Computed values

HfPdAgAl (space group No. 216), Sn atom occupying an Al lattice site (Sn_Al), 1 in 8 by HSEsol -> DOS near E_F (about ±0.4 eV) 0.274 states/eV per atom
VMn2As (space group Fm-3m), Ge substituting for As, 1 in 8 by hybrid DFT (HSE06) -> DOS near E_F (about ±0.4 eV) 0.338 states/eV per atom